{"formula": "trigonal N3ScY2", "sg": "P-3m1", "case": "native Sc interstitial (Sc(i)), in the growth that favours it most", "xc": "r2SCAN with HSE06 band edges", "remark": "further charges may be stable", "formation energy with the Fermi level at midgap [eV]": 1.78}
{"formula": "monoclinic Ta2O5 (tantalum(V) oxide)", "sg": "Cm", "case": "S dopant on an O site (S(O)), site 2a at 0.59 0 0.37, in the growth that favours it most", "xc": "r2SCAN with HSE06 band edges", "remark": "further charges may be stable", "formation energy with the Fermi level at midgap [eV]": 0.10}
{"formula": "monoclinic Ba2GeO4 (barium orthogermanate)", "sg": "P21/c", "case": "Fe dopant on a Ge site (Fe(Ge)), in the growth that favours it most", "xc": "r2SCAN with HSE06 band edges", "remark": "further charges may be stable", "formation energy with the Fermi level at midgap [eV]": 0.00}
{"formula": "Pb2ZrTiO6", "sg": "R3m", "case": "Al on Ti's site, in the growth that favours it most", "xc": "r2SCAN with HSE06 band edges", "formation energy with the Fermi level at midgap [eV]": 0.04}
{"formula": "ordered K1.5Na0.5ThO3", "sg": "No. 15", "case": "Ho replacing Na, in the growth that favours it most", "xc": "r2SCAN with HSE06 band edges", "remark": "further charges may be stable", "formation energy with the Fermi level at midgap [eV]": -0.06}
{"formula": "anti-CdCl2-type Cs2O", "sg": "R-3m", "case": "Cl on O's site, in the growth that favours it most", "xc": "r2SCAN+rVV10 with HSE06 band edges", "remark": "further charges may be stable", "formation energy with the Fermi level at midgap [eV]": 0.09}
{"formula": "rhombohedral O12Sc6W", "sg": "R-3", "case": "Mn dopant on a Sc site (Mn(Sc)), in the growth that favours it most", "xc": "r2SCAN with HSE06 band edges", "remark": "further charges may be stable", "formation energy with the Fermi level at midgap [eV]": 0.35}
{"formula": "BaGa2Si2O8", "sg": "C2/c", "case": "La on Ba's site, in the growth that favours it most", "xc": "r2SCAN with HSE06 band edges", "remark": "further charges may be stable", "formation energy with the Fermi level at midgap [eV]": 0.00}
{"formula": "bixbyite indium sesquioxide", "sg": "Ia-3", "case": "W dopant on an In site (W(In)), site 24d at 0.28 0 0.25, in the growth that favours it most", "xc": "r2SCAN with HSE06 band edges", "remark": "further charges may be stable; Its formation energy is below zero at every Fermi level, so either the crystal takes up this defect in bulk, or a competing phase that would limit it isn't listed", "formation energy with the Fermi level at midgap [eV]": -3.71}
{"formula": "6H-rubidium magnesium fluoride", "case": "native Rb interstitial (Rb(i)), in the growth that favours it most", "xc": "r2SCAN with HSE06 band edges", "formation energy with the Fermi level at midgap [eV]": 2.16}
{"formula": "monoclinic HfO7Si2Sn", "sg": "C2", "case": "vanadium dopant on a Hf site, in the growth that favours it most", "xc": "r2SCAN with HSE06 band edges", "formation energy with the Fermi level at midgap [eV]": -0.23}
{"formula": "tetragonal HfMgN2", "sg": "I41/amd", "case": "O dopant on a N site (O(N)), in the growth that favours it most", "xc": "r2SCAN with HSE06 band edges", "remark": "further charges may be stable", "formation energy with the Fermi level at midgap [eV]": -0.49}
{"formula": "cubic Mg6O8Ti", "sg": "Fm-3m", "case": "Nb dopant on a Ti site (Nb(Ti)), in the growth that favours it most", "xc": "r2SCAN with HSE06 band edges", "remark": "further charges may be stable", "formation energy with the Fermi level at midgap [eV]": -0.21}
{"formula": "orthorhombic BaO3Sr2", "sg": "Immm", "case": "native Ba interstitial (Ba(i)), in the growth that favours it most", "xc": "r2SCAN with HSE06 band edges", "formation energy with the Fermi level at midgap [eV]": 3.13}
{"formula": "tetragonal AgGaMg2S4", "sg": "I-42m", "case": "Mn dopant on a Mg site (Mn(Mg)), in the growth that favours it most", "xc": "r2SCAN with HSE06 band edges", "formation energy with the Fermi level at midgap [eV]": 0.02}
{"formula": "cubic ordered Mg0.75Zn0.25O", "sg": "P-43m", "case": "Co dopant on a Mg site (Co(Mg)), in the growth that favours it most", "xc": "r2SCAN with HSE06 band edges", "remark": "further charges may be stable", "formation energy with the Fermi level at midgap [eV]": 0.02}
{"formula": "hexagonal BBaF2GaO3", "sg": "P63/m", "case": "Si dopant on a B site (Si(B)), in the growth that favours it most", "xc": "r2SCAN with HSE06 band edges", "formation energy with the Fermi level at midgap [eV]": 0.46}
{"formula": "rhombohedral ZnInGaO4 (indium gallium zinc oxide)", "sg": "R3m", "case": "W dopant on an In site (W(In)), in the growth that favours it most", "xc": "r2SCAN with HSE06 band edges", "remark": "further charges may be stable", "formation energy with the Fermi level at midgap [eV]": -1.60}
{"formula": "orthorhombic AlGaO3", "sg": "Pna21", "case": "native Al interstitial (Al(i)), in the growth that favours it most", "xc": "r2SCAN with HSE06 band edges", "remark": "further charges may be stable", "formation energy with the Fermi level at midgap [eV]": 0.98}
{"formula": "hexagonal BaHfO9Si3", "sg": "P-6c2", "case": "La dopant on a Ba site (La(Ba)), in the growth that favours it most", "xc": "r2SCAN with HSE06 band edges", "formation energy with the Fermi level at midgap [eV]": -0.10}
{"formula": "CaTa2O(P4O13)(P2O7)", "sg": "C2/m", "case": "interstitial Ca, in the growth that favours it most", "xc": "r2SCAN with HSE06 band edges", "remark": "further charges may be stable", "formation energy with the Fermi level at midgap [eV]": -0.13}
{"formula": "Hg2GeO4", "sg": "Fddd", "case": "Al on Ge's site, in equilibrium with the phases into which the crystal would decompose", "xc": "r2SCAN+rVV10 with HSE06 band edges", "formation energy with the Fermi level at midgap [eV]": 1.74}
{"formula": "Ca2TiO4", "sg": "Pnma", "case": "Nb on Ti's site, in the growth that favours it most", "xc": "r2SCAN with HSE06 band edges", "formation energy with the Fermi level at midgap [eV]": -0.54}
{"formula": "ilmenite-type magnesium metastannate", "sg": "R-3", "case": "Gd dopant on a Mg site (Gd(Mg)), in the growth that favours it most", "xc": "r2SCAN with HSE06 band edges", "remark": "further charges may be stable", "formation energy with the Fermi level at midgap [eV]": 0.09}
{"formula": "rhombohedral O2RbTm", "sg": "R-3m", "case": "Mg dopant on a Tm site (Mg(Tm)), in the growth that favours it most", "xc": "r2SCAN with HSE06 band edges", "formation energy with the Fermi level at midgap [eV]": 0.28}
{"formula": "monoclinic AlBaNbO5", "sg": "C2/c", "case": "La dopant on a Ba site (La(Ba)), in the growth that favours it most", "xc": "r2SCAN with HSE06 band edges", "remark": "further charges may be stable", "formation energy with the Fermi level at midgap [eV]": -1.53}
{"formula": "rhombohedral O2RbY", "sg": "R-3m", "case": "Rb antisite on the Y site (Rb(Y)), in the growth that favours it most", "xc": "r2SCAN with HSE06 band edges", "remark": "further charges may be stable", "formation energy with the Fermi level at midgap [eV]": 0.23}
{"formula": "orthorhombic F5HfRb", "sg": "Cmce", "case": "Sc dopant on a Hf site (Sc(Hf)), in the growth that favours it most", "xc": "r2SCAN with HSE06 band edges", "formation energy with the Fermi level at midgap [eV]": -0.92}
{"formula": "fergusonite LaNbO4", "sg": "C2/c", "case": "Cl on O's site, site 8f at 0.24 0.47 0.18, in the growth that favours it most", "xc": "r2SCAN with HSE06 band edges", "remark": "further charges may be stable", "formation energy with the Fermi level at midgap [eV]": 0.69}
{"formula": "cubic Ba4O19Sb6", "sg": "I23", "case": "Nd dopant on a Ba site (Nd(Ba)), in the growth that favours it most", "xc": "r2SCAN with HSE06 band edges", "remark": "further charges may be stable", "formation energy with the Fermi level at midgap [eV]": 0.56}
{"formula": "scheelite-type scandium vanadate", "case": "native vanadium interstitial, in the growth that favours it most", "xc": "r2SCAN with HSE06 band edges", "remark": "further charges may be stable", "formation energy with the Fermi level at midgap [eV]": 0.41}
{"formula": "trigonal BaSb2O6 (barium antimonate)", "sg": "P-31m", "case": "W dopant on a Sb site (W(Sb)), in the growth that favours it most", "xc": "r2SCAN with HSE06 band edges", "formation energy with the Fermi level at midgap [eV]": -0.04}